Calculated properties

We ran optB88-vdW//r²SCAN+rVV10 on the reaction Hf(NMe2)4 → Hf(NMe2)3* + NMe2* (Hf(NMe2)4 = tetrakis(dimethylamido)hafnium) at a full inhibitor layer of butylphosphonic acid (bound by BuPO3H2 + OH* → PC4H10O3* + H2O; 5.6 per nm²), less one molecule per cell, on Cu2O(100) with 5.6 bridging OH per nm² (a model of copper's native oxide) (1.43 nm² cell) (remark: not checked against measurements; from a constrained structure, not a true saddle; the reference layer relaxed to a lower form) and found that its apparent barrier (transition state vs. separated reactants) is 7.31 eV and its Ea from the adsorbed state is 8.31 eV.
When the reaction Mo(PhEt)2 → C16H19Mo* + H* (by C-H scission; Mo(PhEt)2 = bis(ethylbenzene)molybdenum) on bare Pt(111) (1.07 nm² cell) is calculated with rev-vdW-DF2//r²SCAN+rVV10 (remark: r2SCAN+rVV10 missed its lab check on barriers; a structure isn't fully relaxed; crowded by its periodic images; its electronic state is in doubt), the apparent barrier (transition state vs. separated reactants) is -1.79 eV.
We ran optB88-vdW//r²SCAN+rVV10 on the reaction O-H* + Hf(MeCp)2Me2 → O-Hf(MeCp)2Me* + CH4 (Hf(MeCp)2Me2 = dimethylbis(methylcyclopentadienyl)hafnium) at a full inhibitor layer of (dimethylamino)trimethylsilane (bound by SiMe3(NMe2) + H* → SiC3H9* + C2H7N; 2.8 per nm²), less one molecule per cell, on amorphous SiO2 with 4.1 OH per nm² (1.45 nm² cell) (remark: not checked against measurements; one patch of a glass that a learned potential made; the slab has a lower form) and found that its apparent barrier (transition state vs. separated reactants) is 0.03 eV, its Ea from the adsorbed state is 1.16 eV, its ΔETS, inhibited minus uninhibited surface, each at its best site is 0.81 eV, its energy of the adsorbed products relative to the separated reactants is -1.73 eV and its overall energy change of reaction from isolated reactants to isolated products is -2.17 eV.
We ran r²SCAN+rVV10 on the reaction Ru(chd)(CO)3 → Ru(chd)(CO)2* + CO* (Ru(chd)(CO)3 = tricarbonyl(1,3-cyclohexadiene)ruthenium) at a full inhibitor layer of butanal (bound by butanal → C4H7O* + ½ H2; 5.6 per nm²), less one molecule per cell, on bare TiN(100) (1.78 nm² cell) (remark: not checked against measurements) and found that its apparent barrier (transition state vs. separated reactants) is 1.15 eV, its ΔETS, inhibited minus uninhibited surface, each at its best site is 2.08 eV and its energy of the adsorbed products relative to the separated reactants is 0.67 eV.
We ran rev-vdW-DF2 on r²SCAN+rVV10 geometries on the reaction Si-O + H2O → Si-OH + H-O of one molecule with one Si-O bond in low-k organosilicate glass (SiCOH) with a 1:3 CH3:Si ratio (Si30C10O55H30 supercell) (search over bonds of this kind, lowest result) (remark: barely checked against measurements; the glass is a bond-switching model; probably about 0.2 eV too low, to judge by coupled cluster on molecules) and found that its relative TS energy ΔETS (w.r.t. the gas-phase reactant and guest-free glass) is 0.56 eV.
We ran HSE06-D3(BJ)//r²SCAN+rVV10 on the reaction O-H* + HfCp(NMe2)3 → O-Hf(C5H5)(NMe2)2* + HNMe2 (HfCp(NMe2)3 = (cyclopentadienyl)tris(dimethylamido)hafnium) at a full inhibitor layer of butyl(dimethylamino)dimethylsilane (bound by SiMe2(nBu)(NMe2) + H* → SiC6H15* + C2H7N; 2.5 per nm²), less one molecule per cell, on amorphous HfO2 with 6.7 OH per nm² (1.19 nm² cell) (remark: not checked against measurements; one patch of a glass that a learned potential made) and found that its apparent barrier (transition state vs. separated reactants) is 0.00 eV, its Ea from the adsorbed state is 1.03 eV, its ΔETS, inhibited minus uninhibited surface, each at its best site is 1.75 eV, its energy of the adsorbed products relative to the separated reactants is -0.79 eV and its overall energy change of reaction from isolated reactants to isolated products is -1.00 eV.
We ran RPBE//r²SCAN+rVV10 on the reaction MoOF4 → MoF4* + O* on bare W(110) (1.13 nm² cell) (remark: r2SCAN+rVV10 missed its lab check on barriers; a higher saddle may lie on the way) and found that its apparent barrier (transition state vs. separated reactants) is -1.98 eV and its largest barrier from any local minimum along the path is 0.08 eV.
When the reaction O-H* + TiCl4 → O-TiCl3* + HCl at a full inhibitor layer of bis(dimethylamino)dimethylsilane (bound by SiMe2(NMe2)2 + H* → SiC4H12N* + C2H7N; 2.0 per nm²) on amorphous TiO2 with 4.1 OH per 100 Å² of surface (1.46 nm² surface unit cell) is calculated with r²SCAN+rVV10 (remark: not checked against measurements; from a constrained structure, not a true saddle; one patch of a glass that a learned potential made; the products lie above the transition state), the apparent barrier (transition state vs. separated reactants) is -0.21 eV and the ΔETS, inhibited minus uninhibited surface, each at its best site is 0.86 eV.
When the reaction O-H* + MoF6 → O-MoF5* + HF at a full inhibitor layer of butylphosphonic acid (bound by BuPO3H2 + OH* → PC4H10O3* + H2O; 5.4 per nm²) on amorphous Al2O3 with 7.2 OH per nm² (1.11 nm² cell) is calculated with rev-vdW-DF2//r²SCAN+rVV10 (remark: not checked against measurements; from a constrained structure, not a true saddle; one patch of a glass that a learned potential made; the reference layer relaxed to a lower form; the slab has a lower form), the apparent barrier (transition state vs. separated reactants) is 5.12 eV, the Ea from the adsorbed state is 5.42 eV and the ΔETS, inhibited minus uninhibited surface, each at its best site is 5.97 eV.
When the reaction [C4H7O2]* + MoCl5 → Cl* + [C4H7O2]MoCl4 at a full inhibitor layer of butanoic acid (bound by nPrCOOH + NH2* → C4H7O2* + NH3; 4.3 per nm²), less one molecule per cell, on amorphous Si3N4 with 4.3 NH2 and 4.3 NH per nm² (1.16 nm² cell) is calculated with optB88-vdW//r²SCAN+rVV10 (remark: not checked against measurements; an unconfirmed saddle; its edge-sharing tetrahedra may be unusually reactive; one patch of a glass that a learned potential made; the slab has a lower form), the apparent barrier (transition state vs. separated reactants) is 1.00 eV and the Ea from the adsorbed state is 2.10 eV.
When the reaction Si-O + NH3 → Si-NH2 + H-O of one molecule with one Si-O bond in amorphous SiOCN with 11 at.% H (Si40O40N18C10H14 model) (single representative site, bond length 1.63 Å, bond angle 114° at the leaving O, nearest neighbors 1 O, 2 N and 1 C for the attacked Si and 2 Si for the leaving O) is calculated with rev-vdW-DF2 on r²SCAN+rVV10 geometries (remark: barely checked against measurements; the glass is a bond-switching model; probably about 0.2 eV too low, to judge by coupled cluster on molecules), the relative TS energy ΔETS (w.r.t. the gas-phase reactant and guest-free glass) is 2.06 eV and the barrier to reaction from the molecule's energetically most favourable state beside the bond is 2.77 eV.
We ran RPBE//r²SCAN+rVV10 on the reaction C3H8ClSi* + H2O → SiMe3Cl + OH* at a full inhibitor layer of chlorotrimethylsilane (bound by SiMe3Cl → SiC3H8Cl* + ½ H2; 1.9 per nm²) on pristine Ru(0001) (1.57 nm² surface unit cell) (remark: r2SCAN+rVV10 missed its lab check on layers' densities and losses; a barrierless path may exist; some of the layer's molecules broke further as it was packed; the reference surface relaxed to a lower form; the surface rearranged as it relaxed) and found that its apparent barrier (transition state vs. separated reactants) is 1.06 eV.
When the reaction Mo(NMe2)4 → Mo(NMe2)3* + NMe2* (with further changes of bonds; Mo(NMe2)4 = tetrakis(dimethylamido)molybdenum) on monoclinic ZrO2(-111), hydroxylated (4.5 bridging OH per nm²) (1.33 nm² surface unit cell) is calculated with optB88-vdW//r²SCAN+rVV10 (remark: r2SCAN+rVV10 missed its lab check on barriers; a lower path may exist; its electronic state is in doubt), the apparent barrier (transition state vs. separated reactants) is -0.26 eV.
When the reaction MoCp2H2 → MoH(C5H5)2* + H* (MoCp2H2 = bis(cyclopentadienyl)dihydridomolybdenum) at a full inhibitor layer of butanethiol (bound by BuSH → C4H9S* + ½ H2; 5.9 per nm²), less one molecule per cell, on pristine Mo(110) (1.54 nm² surface unit cell) is calculated with optB88-vdW//r²SCAN+rVV10 (remark: not checked against measurements; from a constrained structure, not a true saddle; the inhibitors move aside, over an unknown barrier; the top may be a constrained point on the way into the layer), the apparent barrier (transition state vs. separated reactants) is 0.77 eV and the ΔETS, inhibited minus uninhibited surface, each at its best site is 3.52 eV.
We ran optB88-vdW//r²SCAN+rVV10 on the reaction Hf(NMe2)4 → C8H23HfN4* + H* (by C-H scission; Hf(NMe2)4 = tetrakis(dimethylamido)hafnium) at a full inhibitor layer of diethyl sulfide (bound by Et2S → C4H9S* + ½ H2; 2.7 per nm²) on pristine Cu(111) (1.48 nm² surface unit cell) (remark: not checked against measurements; the inhibitors move aside, over an unknown barrier) and found that its apparent barrier (transition state vs. separated reactants) is 0.81 eV and its Ea from the adsorbed state is 1.74 eV.
When the reaction Si-O + HCl → Si-Cl + H-O of one molecule with one Si-O bond in organosilicate glass (SiCOH) with CH2 as a quarter of its bridges (modelled as Si32C16O48H32) (lowest found in a search over such bonds) is calculated with r²SCAN on r²SCAN+rVV10 geometries (remark: barely checked against measurements; the glass is a bond-switching model; probably about 0.2 eV too low, to judge by coupled cluster on molecules; the attacked bond doesn't fully break), the relative TS energy ΔETS (w.r.t. the gas-phase reactant and guest-free glass) is 1.11 eV.
We ran r²SCAN+rVV10 on the reaction Si-H + H2S → Si-SH + H2 of one molecule with one Si-H bond in a-SiCN:H with 39 at.% H (modeled as Si36N22C28H54) (search over bonds of this kind, lowest result) (remark: barely checked against measurements; the glass is a bond-switching model; probably about 0.2 eV too low, to judge by coupled cluster on molecules) and found that its relative TS energy ΔETS (w.r.t. the gas-phase reactant and guest-free glass) is 1.33 eV.
We ran optB88-vdW//r²SCAN+rVV10 on the reaction [C6H5N]H* + Hf(NMe2)4 → [C6H5N]Hf(NMe2)3* + HNMe2 (Hf(NMe2)4 = tetrakis(dimethylamido)hafnium) at a full inhibitor layer of aniline (bound by aniline + OH* → C6H6N* + H2O; 3.6 per nm²) on wurtzite CoO(0001) with 5.7 bridging OH per nm² (a model of native cobalt oxide) (1.40 nm² surface unit cell) (remark: not checked against measurements; this method nearly closes the oxide's gap) and found that its apparent barrier (transition state vs. separated reactants) is 1.37 eV, its Ea from the adsorbed state is 2.40 eV, its energy of the adsorbed products relative to the separated reactants is 1.39 eV and its overall energy change of reaction from isolated reactants to isolated products is 1.06 eV.
When the reaction Si-Si + HF → Si-F + H-Si of one molecule with one Si-Si bond in silicon-rich amorphous SiN:H network in which H makes up 13% of the atoms (Si52N56H16 cell) (selected typical bond: 2.34 Å, target Si coordination: 3 N and 1 Si, leaving Si coordination: 3 N and 1 Si, angles to the bond at the leaving atom: 94°, 101°, 129°) is calculated with PBE0-D3(BJ) on r²SCAN+rVV10 geometries (remark: barely checked against measurements; the glass is a bond-switching model; other bonds change too; probably about 0.2 eV too low, to judge by coupled cluster on molecules; the highest of 2 saddles), the relative TS energy ΔETS (w.r.t. the gas-phase reactant and guest-free glass) is 1.83 eV and the barrier to reaction from the molecule's energetically most favourable state beside the bond is 2.08 eV.
We ran rev-vdW-DF2 on r²SCAN+rVV10 geometries on the reaction Si-Si + HF → Si-F + H-Si of one molecule with one Si-Si bond in a-SiC:H with 42 at.% H (modeled as Si40C44H60) (3-bond average, typical sites) (remark: barely checked against measurements; the glass is a bond-switching model; probably about 0.2 eV too low, to judge by coupled cluster on molecules; many such bonds gave no path; at some sites the attacked bond doesn't fully break) and found that its relative TS energy ΔETS (w.r.t. the gas-phase reactant and guest-free glass) is 1.62 eV and its barrier to reaction from the molecule's energetically most favourable state beside the bond is 1.99 eV.